Calculated properties

- free-standing (100) slab of polar orthorhombic (Pca21) HfO₂ with 6 cation layers, polar axis c, 1×2 cell, bare, doped with 2 Al for Hf and 1 O vacancy per 51 Å² cell, dopants in the middle layers: r2SCAN+rVV10 (remark: not checked against measurements; the doped film is only metastable) reaction energy for Al doping from corundum with monoclinic HfO₂ as the by-product 1.290 eV per Al, vacuum-level step change abs(ΔE_vac(doped) − ΔE_vac(undoped)) 0.34 eV
- a free-standing (-111) film of 6 cation layers cut from monoclinic (P21/c) ZrO2, bare, doped with 1 Al for Zr and 1 interstitial H per 44 Å² cell, dopants in the middle layers: r2SCAN+rVV10 (remark: not checked against measurements) energy to incorporate Al from α-Al₂O₃ and H₂O while expelling monoclinic ZrO₂ 1.102 eV per Al, vacuum-level step change abs(ΔE_vac(doped) − ΔE_vac(undoped)) 0.22 eV